DFT results

Crystal	Space group	Functional	Result
Cu7 Ni3	C2/m	r²SCAN	crystallographic density Dx 9.33 g/cm^3; energy above the convex hull of competing phases 38 meV atom⁻¹; cohesive energy 4.07 eV atom⁻¹; DOS at EF 0.52 per eV per atom
perovskite-type TmRh3B	-	r²SCAN	crystallographic density Dx 11.39 g/cm^3; energy above the convex hull of competing phases -52 meV atom⁻¹; DOS at EF 0.62 per eV per atom
Y2Hf2N3	R-3m	r²SCAN	crystallographic density Dx 9.06 g/cm^3; energy above the convex hull of competing phases 107 meV atom⁻¹; cohesive energy 6.65 eV atom⁻¹; DOS at EF 0.33 per eV per atom
Sc2 Te1	P4/nmm	r2SCAN+rVV10	crystallographic density Dx 5.33 g/cm^3; energy above the convex hull of competing phases 30 meV atom⁻¹; cohesive energy 4.54 eV atom⁻¹; DOS at EF 0.55 per eV per atom